{"formula": "monoclinic hafnia", "sg": "P21/c", "case": "C_i, charge +1, spin 1/2, about C1 symmetry, nucleus: O with 1 C at 1.42 Å and 3 Hf at 2.17 to 2.38 Å, 1.42 Å from the atom with the most spin", "xc": "DFT-HSE06", "oxygen-17 hyperfine interaction tensor eigenvalue closest to zero [MHz]": -1.72, "principal component of A(¹⁷O) with the second-largest magnitude [MHz]": -3.33, "principal component of A(¹⁷O) with the largest absolute value [MHz]": -48.7, "core correction A_1c to the ¹⁷O Fermi-contact hyperfine coupling [MHz]": 10.6}
{"formula": "alpha-quartz silica", "case": "N_O, charge 0, spin 1/2, about C1 symmetry, nucleus: O with 2 Si at 1.61 to 1.62 Å, 2.74 Å from the atom with the most spin", "xc": "DFT-HSE06", "oxygen-17 hyperfine interaction tensor eigenvalue closest to zero [MHz]": 1.41, "principal component of A(¹⁷O) with the second-largest magnitude [MHz]": 1.86, "principal component of A(¹⁷O) with the largest absolute value [MHz]": -3.74, "core correction A_1c to the ¹⁷O Fermi-contact hyperfine coupling [MHz]": 1.28}